Calculated properties

Q: What does r2SCAN+rVV10 give for tetragonal (P42/nmc) ZrO2 with Tb on 6.25% of the cation sites and compensating vacancies on 1.56% of the O sites (stress-free, one quasi-random Zr30Tb2O63 cell)?
A: The effective coordination number of terbium is 7.8, the mean bond length around Tb is 2.333 Å, the effective coordination number of zirconium is 6.8, the mean bond length around Zr is 2.158 Å, the effective coordination number of oxygen is 3.4 and the mean bond length around O is 2.167 Å.